DFT results

According to r2SCAN, the NiTi2P5(100) surface in Pnma (P-terminated, with P beneath) has a γ_surf of 1.4 J/m2.